{"compound": "Si_2Ge≡Ge• dangling bond with added F, near the SiO2/relaxed Si0.5Ge0.5(001) interface", "system": "at a depth of 0.9 Å in the Si0.5Ge0.5 from interface 1", "method": "r²SCAN", "remark": "one site in one model; the site was built around H, so may be tight; a lower structure may be missing; not checked against measurements", "E_B for F relative to F_i 8.8 Å into Si0.5Ge0.5 (E_F at Si0.5Ge0.5 VBM, E_B > 0 bound) [eV]": 1.90, "binding energy of F (positive for bound) referenced to the F interstitial 8.8 Å deep in Si0.5Ge0.5, E_F at midgap of Si0.5Ge0.5 [eV]": 1.90, "E_b (positive = bound) vs. F_i at 8.8 Å depth in Si0.5Ge0.5, E_F = E_CBM of Si0.5Ge0.5 [eV]": 1.31}